DFT results

At the BEEF-vdW on rev-vdW-DF2 geometries level, an ordered monolayer of the thiol C6H6S (R-SH → RS* + ½ H2, R = phenyl) on bare (100) surface of TiN (remark: this kind of calculation missed its lab check) shows a packing density with the lowest energy per molecule (out of 3.2, 3.74 and 4.48) of 3.20 molecules/nm².
According to BEEF-vdW on rev-vdW-DF2 geometries, an ordered monolayer of the amine C12H27N (R-NH2 → RNH2*, R = dodecyl) on bare Ru(0001) substrate (remark: this kind of calculation missed its lab check) has a packing density with the lowest energy per molecule (out of 3.97, 4.54 and 5.29) of 5.29 molecules/nm².
At the r²SCAN+rVV10 on rev-vdW-DF2 geometries level, an ordered monolayer of the phosphonic acid C12H27O3P (R-PO(OH)2 → RPO3H* + H*, R = dodecyl, H* on a surface anion) on bare anatase TiO2(101) (remark: this kind of calculation missed its lab check; at one density or more, protons moved, so the layer isn't quite the equation's product) shows a packing density with the lowest energy per molecule (out of 2.58, 3.45 and 5.17) of 2.58 molecules/nm².
At the r²SCAN+rVV10 on rev-vdW-DF2 geometries level, an ordered monolayer of the amine C10H6F17N (R-NH2 → RNH2*, R = 1H,1H,2H,2H-perfluorodecyl) on bare monoclinic HfO2(-111) substrate (remark: this kind of calculation missed its lab check) shows a packing density with the lowest energy per molecule (out of 2.29 and 3.44) of 2.29 molecules/nm².
At the BEEF-vdW on rev-vdW-DF2 geometries level, an ordered monolayer of the phosphonic acid C10H6F17O3P (R-PO(OH)2 → RPO3* + H2, R = 1H,1H,2H,2H-perfluorodecyl) on bare Cu(100) substrate (remark: this kind of calculation missed its lab check) shows a packing density with the lowest energy per molecule (out of 2.25, 2.63 and 3.16) of 2.63 molecules/nm².
At the r²SCAN+rVV10 on rev-vdW-DF2 geometries level, an ordered monolayer of the phosphonic acid C12H11O3P (R-PO(OH)2 → RPO3H* + ½ H2, R = biphenyl-4-yl) on bare W(110) substrate (remark: this kind of calculation missed its lab check) shows a packing density with the lowest energy per molecule (out of 3.54, 4.04 and 4.72) of 4.72 molecules/nm².
At the BEEF-vdW on rev-vdW-DF2 geometries level, an ordered monolayer of the sulfonic acid C8H18O3S (R-SO3H → RSO3* + H*, R = octyl, H* on a surface anion) on bare monoclinic ZrO2(-111) substrate (remark: this kind of calculation missed its lab check) shows a packing density with the lowest energy per molecule (out of 2.25 and 4.51) of 2.25 molecules/nm².
At the rev-vdW-DF2 level, an ordered monolayer of the phosphonic acid C11H25O3P (R-PO(OH)2 → RPO3H* + ½ H2, R = undecyl) on bare Mo(110) substrate (remark: this kind of calculation missed its lab check) shows a packing density with the lowest energy per molecule (out of 3.58, 4.09 and 4.77) of 4.77 molecules/nm².
According to r²SCAN+rVV10 on rev-vdW-DF2 geometries, an ordered monolayer of the carboxylic acid C13H10O2 (R-COOH → RCOO* + H*, R = biphenyl-4-yl, H* on a surface anion) on bare monoclinic WO3(001) substrate (remark: this kind of calculation missed its lab check; at one density or more, protons moved, so the layer isn't quite the equation's product) has a packing density with the lowest energy per molecule (out of 1.84 and 3.69) of 3.69 molecules/nm².
At the BEEF-vdW on rev-vdW-DF2 geometries level, an ordered monolayer of the silanetriol C6H8O3Si (O-H* + R-Si(OH)3 → O-Si(OH)2R* + H2O, R = phenyl) on β-Si3N4(0001) with 6.0 OH and 6.0 NH per nm² (remark: this kind of calculation missed its lab check; the silanes aren't cross-linked) shows a packing density with the lowest energy per molecule (out of 2 and 4) of 2.00 molecules/nm².
At the r²SCAN+rVV10 on rev-vdW-DF2 geometries level, an ordered monolayer of the silanetriol C18H40O3Si (O-H* + R-Si(OH)3 → O-Si(OH)2R* + H2O, R = octadecyl) on OH-terminated α-Al2O3(0001) with a bridging OH density of 15.3 nm⁻² (remark: this kind of calculation missed its lab check; the silanes aren't cross-linked) shows a packing density with the lowest energy per molecule (out of 3.41 and 5.11) of 3.41 molecules/nm².
According to r²SCAN+rVV10 on rev-vdW-DF2 geometries, an ordered monolayer of the alcohol C10H5F17O (R-OH → RO* + H*, R = 1H,1H,2H,2H-perfluorodecyl, H* on a surface anion) on bare Cu2O(111) (remark: this kind of calculation missed its lab check; a non-stoichiometric surface may be more stable; at one density or more, protons moved, so the layer isn't quite the equation's product; at one density or more, includes a rearrangement of the surface; at one density or more, the reference surface relaxed to a lower form) has a packing density with the lowest energy per molecule (out of 1.61, 2.15 and 3.23) of 3.23 molecules/nm².
According to r²SCAN+rVV10 on rev-vdW-DF2 geometries, an ordered monolayer of the phosphonic acid C6H7O3P (R-PO(OH)2 → RPO3H* + ½ H2, R = phenyl) on bare Au(111) substrate (remark: this kind of calculation missed its lab check; without the herringbone reconstruction) has a packing density with the lowest energy per molecule (out of 3.43, 3.92 and 4.58) of 4.58 molecules/nm².
According to rev-vdW-DF2, an ordered monolayer of the silanetriol C2H8O3Si (O-H* + R-Si(OH)3 → O-Si(OH)2R* + H2O, R = ethyl) on α-cristobalite SiO2(101) slab with a single-silanol surface coverage of 4.9 per nm² (remark: this kind of calculation missed its lab check; the silanes aren't cross-linked) has a packing density with the lowest energy per molecule (out of 2.45 and 4.9) of 2.45 molecules/nm².
At the r²SCAN+rVV10 on rev-vdW-DF2 geometries level, an ordered monolayer of the amine C12H27N (R-NH2 → RNH2*, R = dodecyl) on bare Co(0001) substrate (remark: this kind of calculation missed its lab check) shows a packing density with the lowest energy per molecule (out of 3.81, 4.76 and 5.44) of 3.81 molecules/nm².
At the BEEF-vdW on rev-vdW-DF2 geometries level, an ordered monolayer of the thiol C8H18S (R-SH → RS* + ½ H2, R = octyl) on bare Pt(111) substrate (remark: this kind of calculation missed its lab check) shows a packing density with the lowest energy per molecule (out of 3.75, 4.28 and 5) of 3.75 molecules/nm².